First-principles data

vdW-DF-C09 gives Al2CuMgPd2Y3 (Amm2) a DOS near EF (about ±0.2 eV) of 0.632 states/eV per atom. DFT-LDA predicts that Ru3Ti5(110) surface (P4/mmm) (film thickness 10.8 Å) has a DOS near EF (about ±0.2 eV) of 0.748 states/eV per atom. HSE06 hybrid DFT gives the (10-10) surface of RhPd (P-3m1) (9.4 Å film) a DOS near EF (about ±0.2 eV) of 0.890 states/eV per atom. HSE06 hybrid DFT gives CSnTaZr (P-3m1) a DOS near EF (about ±0.2 eV) of 0.317 states/eV per atom. r²SCAN+D3(BJ) gives a sheet of HfZr2STe5 (Cm) (1 layer) a DOS near EF (about ±0.2 eV) of 0.197 states/eV per atom. HSEsol gives SrMgAl4 (P6/mmm) a DOS near EF (about ±0.2 eV) of 0.435 states/eV per atom. GAM gives Ag2LaPd5(100) surface (I4/mmm) (film thickness 10.4 Å) (remark: doubtful) a DOS near EF (about ±0.2 eV) of 0.266 states/eV per atom. r2SCAN meta-GGA predicts that a (010)-oriented slab of Mo3V (film thickness ~9 Å, {110}-oriented with respect to the parent cubic axes, Ta in place of the outermost V) has a DOS near EF (about ±0.2 eV) of 0.684 states/eV per atom. HISS predicts that Ag4AuBa5(110) surface (P4/mmm) (film thickness 8.5 Å) has a DOS near EF (about ±0.2 eV) of 0.825 states/eV per atom. DFT (PBEsol) gives AgAlCo2(11-20) surface (P-6m2) (film thickness 4.0 Å) a DOS near EF (about ±0.2 eV) of 1.103 states/eV per atom and a maximum atom-resolved spin moment of 1.547 μB. DFT (PBEsol) gives InV2(110) surface (I4/mmm) (film thickness 8.9 Å) a DOS near EF (about ±0.2 eV) of 1.056 states/eV per atom. DFT (PBEsol) gives FeNi4Pd(100) surface (C2/m) (film thickness 3.8 Å) a DOS near EF (about ±0.2 eV) of 1.093 states/eV per atom, a spin polarization near the Fermi level of -68.80 % and a maximum atom-resolved spin moment of 2.801 μB.